According to PET-OMat-S (machine-learned potential), the (001) surface of Co3Ni2 (C2/m) (3.9 Å film) has a surface energy per unit area of 2.61 J/m2.
At the LAK level, rhombohedral aluminum carbide(11-20) (film 8.3 angstroms in thickness) (remark: doubtful: it includes the strain energy of another functional's geometry) shows a surface energy per unit area of 1.96 J/m2.
At the MACE-MPA-0 (machine-learned potential) level, a (100)-oriented surface of PtPdSi$_{2}$ (platinum palladium silicide) (Pmn2$_{1}$) (film 3.5 angstroms in thickness) shows a surface energy per unit area of 1.11 J/m2.
At the PET-OMat-S (machine-learned potential) level, the (110) surface of rock-salt TiN (Fm-3m) (13.5 Å film) shows a surface energy per unit area of 2.65 J/m2.
At the SevenNet-l3i5 (machine-learned potential) level, the (110) surface of Fe3Ni (Fm-3m) (4.0 Å film) shows a surface energy per unit area of 1.42 J/m2.
According to PET-OMat-S (machine-learned potential), the (100) surface of LaGeSn (I-4m2) (6.5 Å film) has a surface energy per unit area of 0.66 J/m2.
At the r²SCAN level, a (10-10)-oriented surface of HfOs$_{2}$ intermetallic (P6$_{3}$/mmc) (film 4.5 angstroms in thickness) (remark: doubtful: it includes the strain energy of another functional's geometry) shows a surface energy per unit area of 2.95 J/m2.
According to GGA-PBE, a (010)-oriented surface of MgCu$_{2}$TiO$_{4}$ (magnesium copper titanium oxide) (C2/m) (film 4.6 angstroms in thickness) has a surface energy per unit area of 1.08 J/m2.